Calculated properties

Sn at the (20-21)[1-210] symmetric tilt grain boundary in hcp Ru, substituting for Ru 1.3 Å from the boundary plane, one solute atom per 0.72 nm² by r²SCAN (remark: this method missed its lab check) -> energy change on moving the solute from a substitutional site in bulk Ru to the segregation site -0.50 eV